DFT results

α-cristobalite SiO2(101) slab bearing 4.9 single silanols (≡Si-OH) per square nanometer of surface, band of the Si-O stretch of OH bonded to Hf and Si (mixed with the torsion of OH bonded to Si; 2 modes per cell) at the reacting site before the step Hf-O-H* + AlMe3 → Hf-O-AlMe2* + CH4 (earlier: HfCl4 binds at O-H and loses Cl as HCl, then H2O replaces the grafted group's Cl with OH, releasing HCl (three times)), in-plane cell area of 1.6 nm² by r2SCAN+rVV10 (remark: such values missed their lab check in r2SCAN+rVV10) => lowest harmonic frequency in the band 839 cm-1, harmonic vibrational frequency of the band's highest mode 857 cm-1, band position in the harmonic approximation with the electric vector perpendicular to the surface 856 cm-1, harmonic wavenumber for an electric field parallel to the surface 841 cm-1
Si(110) with adsorbed H covering the rest of the surface, band of the antisymmetric Si-Cl stretch of Cl bonded to Si (2 modes per cell) at the reacting site after the step SiCl4(g) → SiCl3* + Cl* (at two bonded surface atoms (bare Si and bare Si)), in-plane cell area of 1.3 nm² by r2SCAN+rVV10 (remark: the product may have lower forms) => lowest harmonic frequency in the band 560 cm-1, harmonic vibrational frequency of the band's highest mode 567 cm-1
clean Ru(0001) surface, band of the umbrella of CH3 bonded to Ru and Si (2 modes per cell) at the reacting site after the step SiHMe3 → SiMe3* + H*, in-plane cell area of 1.0 nm² by r2SCAN+rVV10 (remark: such values missed their lab check in r2SCAN+rVV10; the product may have lower forms) => lowest harmonic frequency in the band 1292 cm-1, harmonic vibrational frequency of the band's highest mode 1305 cm-1